DFT results

compound & space group & method & DOS near EF (about ±0.2 eV) [states/eV per atom] \\
\hline
HfCuSi & P63/mmc & DFT (r2SCAN) & 0.342 \\
Ti2MoSe2Te4 & #156 & r2SCAN+rVV10 & 0.454 \\